DFT results

α-quartz SiO$_{2}$(0001) with a geminal silanol density of 9.7 × 10^14 OH/cm², etch step (*O)2SiF(OH) + HF(g) + NH3(g) → (*O)SiF2(OH) + *OH + NH3(g) (HF breaking the Si-O back bond, with NH3 as the proton's relay), 1.44 nm² cell; transition-state theory on ωB97M-V//r2SCAN+rVV10 (remark: r2SCAN+rVV10 missed its lab check on barriers); common logarithm of the elementary-step rate constant in s⁻¹ at 25 °C, referenced to the adsorbed state: -5.8; common logarithm of the elementary-step rate constant in s⁻¹ at 250 °C, referenced to the adsorbed state: 2.1; common logarithm of the elementary-step rate constant in s⁻¹ at 600 °C, referenced to the adsorbed state: 6.3